DFT results

Task: estimate the HSE result for H in an interstitial position paired with a Nb substitutional on Hf in monoclinic HfO2 (charge +1, spin 1/2, about C1 symmetry, nucleus: Hf with 7 O at 2.04 to 2.24 Å, 3.41 Å from the atom with the most spin) (remark: hardly checked against measurements for such a metal; the isotropic part lacks core polarization).
Answer: isotropic hyperfine coupling constant of ¹⁷⁷Hf 8.19 MHz and ¹⁷⁷Hf dipolar HFC A_dip (A∥ = A_iso + 2A_dip) 0.25 MHz

Q: What does PBEsol on HSE06 geometries give for Sr on Hf's site next to W on Hf's site in HfZrO4 [Pc] (polar orthorhombic phase, Hf and Zr in alternate (001) planes, charge -2, spin 1, about C1 symmetry, nucleus: Hf with 7 O at 2.04 to 2.24 Å, 3.47 Å from the atom with the most spin) (remark: hardly checked against measurements for such a metal; the isotropic part lacks core polarization)?
A: The isotropic hyperfine coupling constant of ¹⁷⁷Hf is 8.66 MHz and the ¹⁷⁷Hf dipolar HFC A_dip (A∥ = A_iso + 2A_dip) is 0.34 MHz.